Task: estimate the r2SCAN result for CoGa2Al (Cmcm).
Answer: average vacancy-set energy 0.76 eV

Q: What does r2SCAN give for Sc4Ag3In (R-3m)?
A: The average vacancy-set energy is 1.30 eV.

Task: estimate the r2SCAN result for Mn2 Ni9 W1 (P4/mmm, tetragonal).
Answer: average vacancy-set energy 1.73 eV

Q: What does r2SCAN give for Al2 Zn1 (P-3m1, trigonal)?
A: The average vacancy-set energy is 0.57 eV.

Q: What does r2SCAN give for Al16 Ni7 Zr6 (Fm-3m, cubic)?
A: The average vacancy-set energy is 1.89 eV.

Q: What does r2SCAN give for Cu3 Sr2 (Cmcm, orthorhombic)?
A: The average vacancy-set energy is 0.94 eV.

Task: estimate the r2SCAN result for Al1 Nd1 Pt1 (Pnma, orthorhombic).
Answer: average vacancy-set energy 1.54 eV

Q: What does r2SCAN give for Al6 La1 Ni1 (P4/mmm, tetragonal)?
A: The average vacancy-set energy is 1.20 eV.

Q: What does r2SCAN give for Fe1 Pt3 Sb8 (P2/m, monoclinic)?
A: The average vacancy-set energy is 2.17 eV.

Q: What does r2SCAN give for Cu2 La2 Ni15 (R-3m, rhombohedral)?
A: The average vacancy-set energy is 1.37 eV.

Task: estimate the r2SCAN result for Ta1 Tc2 Ti1 (Fm-3m, cubic).
Answer: average vacancy-set energy 3.12 eV

Task: estimate the r2SCAN result for Si1 Sr2 Zn1 (Amm2, orthorhombic).
Answer: average vacancy-set energy 1.22 eV

Task: estimate the r2SCAN result for Fe5 Ge2 (C2/m, monoclinic).
Answer: average vacancy-set energy 0.56 eV

Q: What does r2SCAN give for Cu1 Ni1 Zr2 (P2$_{1}$/m, monoclinic)?
A: The average vacancy-set energy is 1.67 eV.

Q: What does r2SCAN give for Fe3 Mn1 Ti2 (P6$_{3}$/mmc, hexagonal)?
A: The average vacancy-set energy is 2.14 eV.

Task: estimate the r2SCAN result for TaNb3 (Fm-3m).
Answer: average vacancy-set energy 2.64 eV

Q: What does r2SCAN give for tetragonal Nb$_{4}$N$_{3}$?
A: The average vacancy-set energy is 0.90 eV.

Q: What does r2SCAN give for Al8 Cu1 (I4/mmm, tetragonal)?
A: The average vacancy-set energy is 0.83 eV.

Task: estimate the r2SCAN result for NdMgCu4 (F-43m).
Answer: average vacancy-set energy 1.09 eV

Task: estimate the r2SCAN result for Fe3 Ni1 (P4/mmm, tetragonal).
Answer: average vacancy-set energy 1.58 eV

Q: What does r2SCAN+rVV10 give for Fe3 Ta4 (P6/mmm, hexagonal)?
A: The average vacancy-set energy is 2.93 eV.

Q: What does r2SCAN give for Ca1 Cu2 Si1 (P2$_{1}$/c, monoclinic)?
A: The average vacancy-set energy is 1.03 eV.

Task: estimate the r2SCAN result for Sc2Rh3Ga (R-3m).
Answer: average vacancy-set energy 1.64 eV

Q: What does r2SCAN give for Fe3 Rh1 (Fm-3m, cubic)?
A: The average vacancy-set energy is 1.85 eV.